Q: What does DFT-PBE give for Na2Si2O5 (space group Ccc2)?
A: The volumetric mass density is 2.361 g/cm^3, the mean nearest-neighbor separation is 1.780 Å, the lattice constant a is 6.479 Å, the unit-cell edge length b is 15.73 Å, the lattice parameter c is 5.027 Å and the ⟨dNN⟩ (Na site, 4-fold coordination) is 2.351 Å.
Experiment gives Na2Si2O5 (monoclinic, P21/c) a density of 2.6 g/cm³.

Task: estimate the DFT-PBEsol result for pyrochlore Hf2Dy2O7 (+0.5% uniaxial strain along [110]).
Answer: volumetric mass density 9.348 g/cm^3, mean nearest-neighbor separation 2.109 Å, shortest O–neighbor distance in the first coordination shell 2.053 Å, maximum first-shell bond length around oxygen 2.257 Å and average lateral strain -0.128 %

Task: estimate the DFT (LDA) result for cubic LaSc3B (space group Pm-3m, #221).
Answer: volumetric mass density 4.434 g/cm^3, mean nearest-neighbor separation 2.567 Å, lattice constant a 4.741 Å and ⟨dNN⟩ (B site, 6-fold coordination) 2.371 Å

Q: What does DFT (LDA) give for trigonal ScInN2 (space group P3m1, #156) (P3m1 order with 12% unlike pairs)?
A: The volumetric mass density is 5.580 g/cm^3, the mean nearest-neighbor separation is 2.094 Å, the lattice constant a is 3.595 Å and the lattice parameter c is 19.97 Å.